| compound | system | theory | remark | result |
|---|---|---|---|---|
| hydroxylated α-Al2O3(0001), with 5.1 terminal OH and 5.1 bridging OH per nm² | reaction O-H* + HfCl4 → O-HfCl3* + HCl (first ligand exchange), 1.37 nm² supercell | r²SCAN+rVV10 | includes a rearrangement of the surface; other bonds change too | zero-point correction to the adsorption energy of the unreacted molecule -0.01 eV |
| α-cristobalite SiO2(101) at a hydroxyl coverage of 4.9 nm⁻² (one OH per silanol Si) | reaction O-SiHCl2* + H → O-SiCl2* + H2 (hydrogen abstraction by a radical; following O-H* + SiHCl3 → O-SiHCl2* + HCl; the grafted Si is bonded to one O of the surface), 1.63 nm² supercell | r²SCAN+rVV10 | no other adsorption site was searched | zero-point correction to the adsorption energy of the unreacted molecule 0.01 eV |
| Cl-covered Si(001)-2×1 | reaction SiH4(g) + Cl* → SiH3* + HCl(g) (exchange with a surface group; the two bonds swap partners) at a surface Ge atom next to Ge, 2.36 nm² cell | r²SCAN+rVV10 | - | zero-point correction to E_ads before reaction 0.03 eV |
| Si(111) terminated with one H per outermost Si atom | etch step (*Si)3SiH + Cl2(g) → (*Si)2SiHCl + *SiCl (Cl2 breaking the Si-Si back bond), 1.15 nm² surface cell | r²SCAN+rVV10 | - | ΔZPE of adsorption before reaction 0.02 eV |